{"formula": "lone H2 molecule on free-standing monolayer 1H-MoS2 with one Mo and its full shell of six S neighbours removed", "case": "saddle-point configuration for penetration", "xc": "r²SCAN+rVV10", "remark": "the gas bonds to the opening on its way, and may stay there; the molecule splits and forms again on the way; the molecule can also react with the sheet", "centre-of-mass distance to the sheet's mid-plane [Å]": 1.96, "radial distance of the mass center from the surface normal through the defect center [Å]": 1.49, "θ_tilt of the molecular axis from the sheet normal [°]": 49, "net charge of the molecule from Bader analysis [e]": -0.02, "min. r(H_mol···Mo_sheet) [Å]": 2.52, "H–H bond length of the molecule [Å]": 0.759}